Computed values

| Formula | Space group | System | Functional | Remark | Hf-177 isotropic HFCC [MHz] | Axial part (A∥ − A_iso)/2 of the ¹⁷⁷Hf hyperfine tensor [MHz] |
|---|---|---|---|---|---|---|
| monoclinic HfO2 | P21/c | Zr substituting for Hf adjacent to Zr substituting for Hf (Zr_Hf–Zr_Hf), charge -1, spin 1/2, about C1 symmetry, nucleus: Hf with 7 O at 2.03 to 2.25 Å, 3.35 Å from the atom with the most spin | PBEsol on HSE06 geometries | hardly checked against measurements for such a metal; the isotropic part lacks core polarization | -4.29 | 1.13 |